Within r2SCAN, NaCaOF (#123) is found to have an effective mass of conduction electrons within the a–b plane of 0.55 m0 and a me* along c of 0.40 m0.